Calculated properties

PbPd3Mg2 [C2/m, #12]
functional: r2SCAN meta-GGA
bulk modulus: 106 GPa

Al3Pt3Zr2Hf [Amm2, #38]
functional: PET-MAD-S 1.6 (machine-learned potential)
remark: doubtful: it relaxed to a cell whose proportions differ from the given one's by over 8%
bulk modulus: 156 GPa

Pb2Cu [Fm-3m, #225]
functional: PET-OMat-S (machine-learned potential)
bulk modulus: 41 GPa

IrMgGe [P-62m, #189]
functional: DFT (PBEsol)
bulk modulus: 154 GPa

Ga8RuCo5Fe2 [I4/mmm, #139]
functional: MACE-MPA-0 (machine-learned potential)
bulk modulus: 159 GPa

PtPdY2As2 [Pmc21, #26]
functional: MACE-MPA-0 (machine-learned potential)
bulk modulus: 107 GPa

GaIn3S4 [Cm, #8]
functional: MACE-MPA-0+D3(BJ) (machine-learned potential)
bulk modulus: 33 GPa

Pt4Co3WMo [Cm, #8]
functional: DFT (PBEsol)
bulk modulus: 283 GPa

MgSrBa2Si2 [Pmc21, #26]
functional: r2SCAN meta-GGA
bulk modulus: 32 GPa

ScRa2SbO6 [Fm-3m, #225]
functional: DFT (PBEsol)
bulk modulus: 148 GPa

SnNi2S4 [Fd-3m, #227]
functional: DFT-LDA
bulk modulus: 104 GPa

Ni3IrCo2GeSi5 [Pmm2, #25]
functional: MACE-MPA-0 (machine-learned potential)
bulk modulus: 174 GPa

TlTi3C [Pm-3m, #221]
functional: HSEsol
bulk modulus: 176 GPa

Ra3BaTe4 [Pm-3m, #221]
functional: HSE06 hybrid DFT
bulk modulus: 29 GPa

Mo3WTa2N4 [P4mm, #99]
functional: MACE-MPA-0 (machine-learned potential)
bulk modulus: 312 GPa

GaAl3PSb3 [Pm, #6]
functional: PET-OMat-S (machine-learned potential)
bulk modulus: 52 GPa

FeCrNb4B4 [P4/m, #83]
functional: r2SCAN meta-GGA
bulk modulus: 257 GPa

Cd2SSe [I-42d, #122]
functional: PET-OMat-S+D3(BJ) (machine-learned potential)
bulk modulus: 54 GPa

Cs2Ru4As3P [Amm2]
functional: r2SCAN meta-GGA
bulk modulus: 43 GPa

TiHf2Si2 [P4/mbm, #127]
functional: PET-OMat-S (machine-learned potential)
bulk modulus: 147 GPa

LiNa3H4Se4 [P2, #3]
functional: HSE06 hybrid DFT
bulk modulus: 13 GPa

NbTaTe8 [P422, #89]
functional: DFT (PBEsol)
bulk modulus: 40 GPa

WMoU2B8 [Amm2, #38]
functional: PET-OMat-S (machine-learned potential)
bulk modulus: 244 GPa

CuNiSrSi [P-6m2, #187]
functional: PET-OMat-S (machine-learned potential)
bulk modulus: 70 GPa

In2HgCu2S5 [Cm, #8]
functional: MACE-MPA-0 (machine-learned potential)
bulk modulus: 58 GPa

InGa2P2Sb [Imm2]
functional: DFT (PBEsol)
bulk modulus: 65 GPa

Mg5Zn4 [I4/mmm]
functional: DFT (PBEsol)
bulk modulus: 51 GPa

Ca7Ba2 [P-31m, #162]
functional: PET-OMat-S (machine-learned potential)
bulk modulus: 14 GPa

TiSn4Se10 [P-3m1]
functional: rVV10
bulk modulus: 35 GPa

Al6Ni3Pt [P3m1, #156]
functional: DFT (PBEsol)
bulk modulus: 146 GPa

Si8C2SnGe5 [Fmm2, #42]
functional: PET-MAD-S 1.6 (machine-learned potential)
bulk modulus: 93 GPa

In9Au3SrBa2 [Fmm2, #42]
functional: PET-OMAD-S (machine-learned potential)
bulk modulus: 50 GPa